Calculated properties

With optB88-vdW//rev-vdW-DF2, we obtain for the reaction CHCCH* → CHC* + CH* on N/Ti-terminated TiN(100) (remark: the same calculation in rev-vdW-DF2 missed its lab check) a forward barrier Ea,fwd, referenced to the adsorbed reactant of 2.13 eV.
With rev-vdW-DF2, we obtain for the loss of one H atom from adsorbed BH3 to the W(110) surface, leaving BH2* and H* (remark: this method missed its lab check) a forward barrier Ea,fwd, referenced to the adsorbed reactant of 0.40 eV and a transition-state energy relative to the gas-phase reactant of -2.76 eV.
Calculations on the reaction CH2CNC* → CH2C* + CN* on Ir(111) with r2SCAN+rVV10//rev-vdW-DF2 (remark: the same calculation in rev-vdW-DF2 missed its lab check) yield a forward barrier Ea,fwd, referenced to the adsorbed reactant of 0.67 eV.
Calculations on N(CH3)2 ligand loss from Al(N(CH3)2)(C2H5)* to give Al(C2H5)* and N(CH3)2* on aluminum-terminated γ-TiAl(110) with RPBE//rev-vdW-DF2 yield a forward barrier Ea,fwd, referenced to the adsorbed reactant of 0.62 eV.
With RPBE//rev-vdW-DF2, we obtain for the reaction CH2NH* → CH2* + NH* on Al/Ir-terminated IrAl(110) a forward barrier Ea,fwd, referenced to the adsorbed reactant of 1.02 eV and a transition-state energy relative to the gas-phase reactant of 0.18 eV.
With rev-vdW-DF2, we obtain for dissociation of adsorbed CH3OH into CH2OH* and H* on Al-terminated Al3Ta(110) (remark: this method missed its lab check) a forward barrier Ea,fwd, referenced to the adsorbed reactant of 1.63 eV and a transition-state energy relative to the gas-phase reactant of 0.89 eV.
With RPBE//rev-vdW-DF2, we obtain for the elementary step cyclo[C(C(CH2)2)CH(O)CHC(CH)CHCH]* -> cyclo[C(C(CH2)2)CH(O)CHC(C)CHCH]* + H* on the Ru(0001) surface a forward barrier Ea,fwd, referenced to the adsorbed reactant of 0.37 eV.
Calculations on decomposition of adsorbed CHCHC to adsorbed CHC and adsorbed CH on the Rh(111) surface with r2SCAN+rVV10//rev-vdW-DF2 (remark: the same calculation in rev-vdW-DF2 missed its lab check; the slab's lower magnetic state isn't used) yield a forward barrier Ea,fwd, referenced to the adsorbed reactant of 1.19 eV.
With rev-vdW-DF2, we obtain for the reaction cyclo[CCCH(O)CHCHCH]* → cyclo[CCCCH(O)CHCH]* + H* on Mo(321) (remark: this method missed its lab check) a forward barrier Ea,fwd, referenced to the adsorbed reactant of 0.95 eV.
Calculations on the reaction N(CH3)2* → CH3NCH2* + H* on Si-terminated tetragonal MoSi2(112) precovered with 1.6 N(CH3)2 per nm² (1.24 nm² cell) with optB88-vdW//rev-vdW-DF2 (remark: the same calculation in rev-vdW-DF2 missed its lab check on clean surfaces' barriers) yield a forward barrier Ea,fwd, referenced to the adsorbed reactant of 1.20 eV, a reverse activation barrier from the separately adsorbed products of 0.87 eV and a transition-state destabilization relative to the clean surface, both energies referenced to the gas (positive = less stable) of 0.13 eV.
Calculations on the reaction SiFCH3* → CH3* + SiF* on Si-terminated IrSi(011) (axes b < a < c) with r2SCAN+rVV10//rev-vdW-DF2 (remark: the same calculation in rev-vdW-DF2 missed its lab check) yield a forward barrier Ea,fwd, referenced to the adsorbed reactant of 0.94 eV.
Calculations on the surface reaction CH2(a) → CH(a) + H(a) on the N termination of ε-TaN(10-11) with RPBE//rev-vdW-DF2 yield a forward barrier Ea,fwd, referenced to the adsorbed reactant of 0.38 eV.